First-principles data

According to r²SCAN+SOC, the MgPtAgGa(110) surface (F-43m) (4.5 Å thick) has a workfunction of 3.7 eV. At the PBEsol+DMFT level, Nb2VPt (P4_2/mmc) shows a maximum PM-phase persistent d-shell moment of 0.668 μB and a maximum equal-time d-shell moment of 2.016 μB.